Computed values

According to r2SCAN meta-GGA, LaBiO<sub>2</sub>Cl<sub>2</sub> (P4/nmm) has a formation energy per atom of -2.45 eV per atom.
According to r2SCAN, of the electrons alone, at long wavelengths, KBeF<sub>3</sub> (Cmc2<sub>1</sub>) has a double refraction of 0.006 and a refractive index of 1.354.